Calculated properties

Task: estimate the r2SCAN+rVV10 result for the etch step (*Ge)SiI3 + HCl(g) → *GeH + SiI3Cl(g) (HCl breaking the last Si-Ge back bond) on Ge(111), with one H on each top Ge atom (1.25 nm² cell) (remark: not checked against measurements).
Answer: reactant adsorption energy (negative if bound) -0.23 eV, energy of the separated products relative to the separated reactants -0.21 eV, reaction energy from separated reactants to adsorbed products -0.57 eV and desorption energy E_des of the volatile product 0.36 eV

Task: estimate the HSE06-D3(BJ)//r2SCAN+rVV10 with a ωB97M-V cluster correction result for the etch step H2O2(g) → H2O (near the surface, with no covalent bond to it) + O (on the site's own Ge and its neighbour Si), with the surface's Ge-Si (the named bond) parted (the first reaction of H2O2 near the Ge-Si dimer bond of (*Si)2(*SiH)GeH) on Si0.5Ge0.5(100)-(2×1) with its dimer atoms each bearing one H (near the site: one Si atom starts bonded to H at 1.49, Ge at 2.38, Ge at 2.39, Ge at 2.44 Å, 1.22 nm² cell) (remark: not checked against measurements; one random arrangement of the alloy).
Answer: adsorption energy before reaction (negative if bound) -0.24 eV and energy of the product relative to the separated reactants -4.80 eV

Task: estimate the r2SCAN+rVV10 result for the reaction N-SiH2(NEt2)* + NH2 → N-SiH(NH2)(NEt2)* + H (ligand's substitution by a radical; following N-H* + SiH2(NEt2)2 → N-SiH2(NEt2)* + HNEt2; the grafted Si is bonded to one NH of the surface) on β-Si3N4(0001) with 6.0 NH2 and 6.0 NH per nm² (1.50 nm² cell) (remark: not checked against measurements; an electron probably moves on adsorption; the surface has already gained unpaired spins).
Answer: adsorption energy before reaction (negative if bound) -0.62 eV

Q: What does ωB97M-V//r2SCAN+rVV10 give for the etch step CH3Cl(g) → CH3 (on 1 O) + Cl (on 1 Al), with the surface's O-Al and O-Al formed (CH3Cl breaking its C-Cl bond) on clean (0001) facet of α-Al2O3 (1.37 nm² cell) (remark: not checked against measurements)?
A: The adsorption energy before reaction (negative if bound) is -0.93 eV and the energy of the product relative to the separated reactants is -1.87 eV.

Q: What does rev-vdW-DF2//r2SCAN+rVV10 give for the ligand transfer F* + AlCl3 → Cl* + AlFCl2, which hands Cl to a top Hf atom (originally bonded to 6 F) on HfF4 (100) surface (1.52 nm² cell) (remark: not checked against measurements)?
A: The adsorption energy before reaction (negative if bound) is -1.42 eV, the net reaction energy including product desorption, relative to the separated reactants is 0.01 eV, the reaction energy from the separated reactants to the adsorbed products, before desorption is -1.53 eV and the desorption energy of the product molecule is 1.54 eV.

Task: estimate the HSE06-D3(BJ)//r2SCAN+rVV10 result for the reaction O-Co(MeCp)* + H2O → O-Co(OH)* + MeCpH (co-reactant's ligand exchange; following O-H* + Co(MeCp)2 → O-Co(MeCp)* + MeCpH; the grafted Co is bonded to one O and one OH of the surface) on hydroxylated α-cristobalite SiO2(101) with 4.9 single silanols per nm² (1.63 nm² cell) (remark: not checked against measurements; the reference surface relaxed to a lower form).
Answer: adsorption energy before reaction (negative if bound) -0.44 eV, overall reaction energy, from separated reactants to separated products 0.68 eV, best-site reaction energy including product desorption, from separated reactants to separated products (best of the sites found) 0.64 eV, reaction energy from separated reactants to adsorbed products, before desorption -0.42 eV and desorption energy E_des (gaseous product) 1.09 eV

Q: What does r2SCAN+rVV10 give for the ligand transfer O* + Hacac → O-H* + acac*, which hands acac to a top La atom (originally bonded to 6 O) on clean hexagonal La2O3(0001) surface (1.20 nm² cell) (remark: not checked against measurements)?
A: The adsorption energy before reaction (negative if bound) is -1.09 eV and the energy of the product relative to the separated reactants is -1.85 eV.

Q: What does RPBE//r2SCAN+rVV10 give for the reaction Ti(NMe2)4 → Ti(NMe2)3* + NMe2* (dissociative adsorption) on clean (110) surface of Ta (1.23 nm² cell) (remark: not checked against measurements; its electronic state is in doubt)?
A: The adsorption energy before reaction (negative if bound) is 0.04 eV and the E(product) − E(separated reactants) is 0.39 eV.

Task: estimate the HSE06-D3(BJ)//r2SCAN+rVV10 result for the reaction AlCl3(g) + NH2* → NH(AlCl2)* + HCl(g) (exchange with a surface group; the two bonds swap partners) at a surface Al atom on otherwise clean AlN(10-10) (a neighbouring N bears H, 1.23 nm² cell) (remark: not checked against measurements).
Answer: reactant adsorption energy (negative if bound) -3.50 eV and energy of the separated products relative to the separated reactants -1.96 eV

Task: estimate the HSE06-D3(BJ)//r2SCAN+rVV10 with a CCSD(T) cluster correction result for the etch step (*C)3CH + H(g) → (*C)2CH2 + *C• (H• breaking the C-C back bond) on H-terminated diamond(111), one H per top-layer C atom (0.88 nm² cell) (remark: not checked against measurements).
Answer: reactant adsorption energy (negative if bound) 0.04 eV and energy change on forming the product from the separated reactants 1.72 eV

Task: estimate the r2SCAN+rVV10 result for the ligand transfer F* + SiCl3(CH3) → Cl* + SiFCl2(CH3), which hands Cl to a top Zn atom (originally bonded to 5 F) on ZnF2 (110) surface (1.65 nm² cell) (remark: not checked against measurements).
Answer: adsorption energy before reaction (negative if bound) -1.04 eV, net reaction energy including product desorption, relative to the separated reactants -0.78 eV, reaction energy from the separated reactants to the adsorbed products, before desorption -1.29 eV and desorption energy of the product molecule 0.52 eV

Q: What does rev-vdW-DF2//r2SCAN+rVV10 give for the etch step (*Si)2(*SiBr)SiBr + NH3(g) → (*Si)2(*SiBr)Si(NH2) + HBr(g) (NH3 replacing Br) on Si(100)-2×1 with the dangling bond of every dimer atom saturated by one Br (1.18 nm² cell) (remark: not checked against measurements)?
A: The reactant adsorption energy (negative if bound) is -0.17 eV, the energy of the separated products relative to the separated reactants is 0.42 eV, the reaction energy from separated reactants to adsorbed products is 0.21 eV and the desorption energy E_des of the volatile product is 0.21 eV.

Task: estimate the rev-vdW-DF2//r2SCAN+rVV10 result for the reaction SiH3(NSi2H6) → SiH3* + NSi2H6* (dissociative adsorption) on bare monoclinic HfO2(-111) (1.31 nm² cell) (remark: not checked against measurements).
Answer: reactant adsorption energy (negative if bound) -1.45 eV and E(product) − E(separated reactants) -1.92 eV

Task: estimate the HSE06-D3(BJ)//r2SCAN+rVV10 result for the reaction CBr4(g) → CBr3* + Br* (dissociative adsorption; CBr3 goes to the P atom and Br to the Ga atom) at the two atoms of one dimer (bare Ga and bare P) on clean GaP(001) with the (2×4) mixed-dimer reconstruction (2.36 nm² cell) (remark: not checked against measurements).
Answer: adsorption energy before reaction (negative if bound) -0.85 eV and E(product) − E(separated reactants) -2.98 eV

Task: estimate the RPBE//r2SCAN+rVV10 result for the etch step *Ge + *OH + HBr(g) → *Ge-Br + H2O(g) (HBr turning OH into H2O; once the site has reacted with 1 HBr) on clean rutile-type GeO2(110) (1.07 nm² cell) (remark: not checked against measurements; sensitive to the slab's thickness).
Answer: reactant adsorption energy (negative if bound) 0.08 eV, energy of the separated products relative to the separated reactants 1.20 eV, ΔE on going from isolated reactants to isolated products at the preferred site among those tested 0.72 eV and reaction energy from separated reactants to adsorbed products 0.04 eV

Task: estimate the ωB97M-V//r2SCAN+rVV10 result for the reaction NH3(g) + CH3* → NH2* + CH4(g) (exchange with a surface group; the molecule's H atom bonds to the surface group's C atom, and the rest of the molecule stays on the surface) at a surface Ga atom on otherwise hydrogen-passivated GaN(0001) with an in-plane strain of −3.0% (H on three top atoms in four, a neighbouring Ga bears H, 0.99 nm² cell) (remark: not checked against measurements).
Answer: adsorption energy before reaction (negative if bound) -1.99 eV, overall reaction energy, from separated reactants to separated products -0.83 eV and reaction energy from separated reactants to adsorbed products, before desorption -0.65 eV